formula; symmetry; system; method; remark; work function [eV]
intermetallic PdAuIn; #166; (11-20) face, film thickness 6.6 Å; rev-vdW-DF2; -; 4.7
Cu3Si2 (copper silicide); #166; (10-11) face, film thickness 9.3 Å; N12; -; 4.3
Au3In3Sn; R-3; (0001) surface, 11.3 Å film; r2SCAN; -; 4.2
CuFe2S3 (copper iron sulfide); #62; (010) face, film thickness 4.8 Å; r2SCAN; -; 5.2
Y6C2PS3; #12; (010) face, film thickness 5.6 Å; vdW-DF2; -; 2.6
V2AgO6 (vanadium silver oxide); #2; (100) face, film thickness 10.4 Å; PBEsol+U; -; 6.6
Ba2AuSe (barium gold selenide); #63; (001) face, film thickness 11.8 Å; r2SCAN; -; 2.2
AgBrCl; #8; 2D form, thickness 1 layer; rVV10; doubtful; 6.4
intermetallic Ti5Nb; #38; (010) face, film thickness 9.8 Å; r2SCAN; -; 3.3
BaCaSn; -; (001) film, about 10 Å thick, with Pd for the outermost Ba; MVS; -; 3.3
intermetallic HfAg; #129; (001) face, film thickness 6.5 Å; PBEsol; -; 4.2
CaZrP (calcium zirconium phosphide); #129; (100) face, film thickness 18.5 Å; r2SCAN+SOC; -; 3.5
intermetallic CsSnBi; #186; (10-10) face, film thickness 7.9 Å; r2SCAN; -; 3.2
BaPt4B4; I4/m; (001) surface, 7.0 Å film; r2SCAN+SOC; doubtful: the cells may differ in a second way, such as a distortion that only some of them made, so their differences needn't come from the stated change; 3.8
BaSrCa2Sb2O; #107; (100) face, film thickness 7.2 Å; PBEsol; -; 3.2
intermetallic TaMo; #12; (100) face, film thickness 4.0 Å; PBEsol; -; 4.3
intermetallic Ti3FeRh2; #123; (110) face, film thickness 6.2 Å; LDA; -; 4.6
intermetallic Au6Ag2Zn3; #12; (100) face, film thickness 9.2 Å; SG4; -; 4.5
GeO2; -; thin (001)-oriented layer, approximately 10 Å thick, with Se on the outermost O sites; PBEsol; doubtful; 4.9
intermetallic Pd4Au; #71; (001) face, film thickness 6.9 Å; r2SCAN; -; 4.8
intermetallic WPd5Cu4; #123; (101) face, film thickness 11.0 Å; HISS; -; 4.6
intermetallic Cu2InSn; #59; (001) face, film thickness 14.3 Å; r2SCAN; -; 4.0
Nb5Pd4As4; -; (110) film, about 7 Å thick, with Ni for the outermost Pd; PBEsol; -; 4.3
intermetallic Rh5CuAl6; #71; (001) face, film thickness 12.8 Å; r2SCAN; -; 4.8